{"compound": "In3GaPAs3", "space_group": "Pmm2", "method": "DFT-LDA", "V/N [A^3/atom]": 25.3}
{"compound": "MgHf2O5", "space_group": "Cmcm", "method": "SevenNet-l3i5 (machine-learned potential)", "V/N [A^3/atom]": 13.5}